First-principles data

We ran HSE06 on r2SCAN geometries on an O atom (bonded to 2 In, 1 Ga and 1 Zn; 3.12 Å from the defect) at an O vacancy holding one H (charge -1; as H on metal; the missing O was bonded to 2 Ga and 1 Zn; nearest metals Zn at 1.6 Å, Ga at 1.8 Å, Ga at 1.9 Å, Zn at 3.2 Å and In at 3.3 Å) in amorphous InGaZnO4 (remark: such values missed their lab check; a learned potential made the glass; it may ionize in a larger cell; metals trap two of the electrons, and in HSE06 such forms are almost never as stable as charge +1) and found that its ¹⁷O quadrupolar coupling constant C_Q is 2.18 MHz.